bare Pt(111), etch step CH3F(g) → CH3 (on 1 Pt) + F (on 1 Pt) (CH3F breaking its C-F bond), 1.07 nm² cell | RPBE//r2SCAN+rVV10 (remark: not checked against measurements; its electronic state is in doubt) | reactant adsorption energy before reaction (negative means binding) 0.18 eV | ΔE from the separated reactants to the product 0.45 eV
reaction Ru(CO)4* → Ru(CO)3* + CO* on Al-terminated RuAl(100) precovered with 3.7 C2H5 per nm², 1.07 nm² surface supercell | r2SCAN+rVV10//rev-vdW-DF2 (remark: the same calculation in rev-vdW-DF2 missed its lab check on clean surfaces' barriers; the layer rearranges into a higher form than its reference, and a lower one may exist) | transition-state energy referenced to the vapor-phase reactant -2.62 eV | coverage-induced shift of the transition-state energy from its clean-surface value, both relative to the gas phase 0.52 eV
amorphous SiO2 with 4.1 OH per nm², carrying the product of O-H* + Ru(C6H6)(chd) → O-Ru(C6H6)(chd·H)*, reaction Ru(C6H6)(chd·H)* + H2 → RuH(C6H6)(chd·H)* + H* (with that H on an atom that held the fragment, and then RuC12H16 leaves to the gas), in-plane cell area 1.45 nm², pressure of the gas 10 Pa | transition-state theory on rev-vdW-DF2//r2SCAN+rVV10 (remark: not checked against measurements; a lower path may exist; an upper limit; one patch of a glass that a learned potential made; the precursor's own reaction is doubtful; the reference surface relaxed to a lower form; the slab has a lower form; with estimated vibrations) | log10 of the site-normalised net rate (s⁻¹) at 150 °C, parallel reactions not considered -5.5 | log10 of the site-normalised net rate (s⁻¹) at 250 °C, parallel reactions not considered -3.7 | log10 of the site-normalised net rate (s⁻¹) at 350 °C, parallel reactions not considered -2.5 | log10 of the site-normalised net rate (s⁻¹) at 450 °C, parallel reactions not considered -1.6
α-aluminum(III) oxide, F–C defect pair (FO–CAl), charge +2, atom: O with 1 C at 1.31 Å and 1 Al at 2.03 Å, 1.3 Å from the defect | r²SCAN | ground-state Bader charge of O -1.38 e | Δq_Bader(O) relative to the pristine bulk 0.29 e